GaN in the flat-layer P6_3/mmc-type hexagonal structure (planarity imposed), with Ca on 25% and Hf on 25% of cation sites, fully relaxed, single Ga24Ca12Hf12N48 SQS by PBEsol (remark: not checked against measurements) -> energy referenced to the wurtzite polymorph 112.6 meV per formula unit
rock salt-type GaN:Gd (8.33% of cations), fully relaxed, single Ga44Gd4N48 SQS by LDA (remark: the same calculation in r2SCAN+rVV10 missed its lab check) -> energy referenced to the wurtzite polymorph 739.1 meV per formula unit
cubic zinc-blende AlN with 4.17% of the cations substituted by Y, fully relaxed, single Al46Y2N48 SQS by HSE06 on r2SCAN+rVV10 geometries (remark: not checked against measurements) -> energy referenced to the wurtzite polymorph 60.3 meV per formula unit
zinc blende AlN with Hf on 4.17% of the cation sites and C on 4.17% of the anion sites, stress-free, one quasi-random Al46Hf2C2N46 cell by r2SCAN+rVV10 (remark: not checked against measurements) -> energy referenced to the wurtzite polymorph 58.4 meV per formula unit
rock salt-type GaN:Sb (8.33% of cations), fully relaxed, single Ga44Sb4N48 SQS by HSE06 on r2SCAN+rVV10 geometries (remark: the same calculation in r2SCAN+rVV10 missed its lab check; a structure has almost no gap, so the k-mesh may be too coarse) -> energy referenced to the wurtzite polymorph 877.6 meV per formula unit
rock salt-type ZnO:Mg (25% of cations), fully relaxed, single Zn36Mg12O48 SQS by r2SCAN (remark: the same calculation in r2SCAN+rVV10 missed its lab check) -> energy referenced to the wurtzite polymorph 97.2 meV per formula unit
zinc blende Al0.67Sc0.33N with La on 16.7% of the cation sites, stress-free, one quasi-random Al24Sc16La8N48 cell by r2SCAN (remark: not checked against measurements) -> energy referenced to the wurtzite polymorph 120.7 meV per formula unit
layered hexagonal (held flat) ZnO with Be on 41.7% of the cation sites, stress-free, one quasi-random Zn28Be20O48 cell by LDA (remark: not checked against measurements) -> energy referenced to the wurtzite polymorph 239.9 meV per formula unit
rock salt-type ZnO:Cd (8.33% of cations), fully relaxed, single Zn44Cd4O48 SQS by LDA (remark: the same calculation in r2SCAN+rVV10 missed its lab check) -> energy referenced to the wurtzite polymorph 205.6 meV per formula unit
magnesium and tantalum co-doped GaN, rocksalt phase, at 33.3% and 16.7% of the cation sites, respectively, fully relaxed, single Ga24Mg16Ta8N48 SQS by PBEsol (remark: the same calculation in r2SCAN+rVV10 missed its lab check) -> energy referenced to the wurtzite polymorph 182.2 meV per formula unit
layered hexagonal (held flat) Al0.75Sc0.25N with Ga on 33.3% of the cation sites, stress-free, one quasi-random Al20Ga16Sc12N48 cell by r2SCAN+rVV10 (remark: not checked against measurements) -> energy referenced to the wurtzite polymorph 202.9 meV per formula unit
layered hexagonal Al0.83Sc0.17N alloyed with Y (12.5% of the cation sublattice), flat layers imposed, fully relaxed, single Al34Sc8Y6N48 SQS by LDA (remark: not checked against measurements) -> energy referenced to the wurtzite polymorph 97.6 meV per formula unit